Simulation summary

We ran DFT-r2SCAN on K2AcSbS4 in P2/m and found that its minimum optical phonon frequency ω_min at the Γ point (imaginary modes negative) is -114.9 cm-1, its relative permittivity ε_r (electronic contribution, averaged over directions) is 5.665 and its mean long-wavelength refractive index is 2.380. We ran DFT-r2SCAN on YAgSe2 in C2/m and found that its shortest bond length from Y to its first coordination sphere is 2.865 angstrom and its first-shell Y bond distance (max.) is 2.889 angstrom. We ran DFT-PBEsol on ZrHf2Ru3 in P4/mmm (constrained to the ZrTi2Ru3 lattice) and found that its phonon resistivity ρ_ph perpendicular to c at T = 300 K is 4.481 uOhm cm, its phonon-limited resistivity along the c axis at 300 K is 5.061 uOhm cm, its e-ph coupling constant is 0.154 and its electron MFP at 300 K is 39.35 nm. We ran MACE-MPA-0 (machine-learned potential) on Na2SrPbCl6 in R3 and found that its formation energy per atom is -1.9 eV/atom.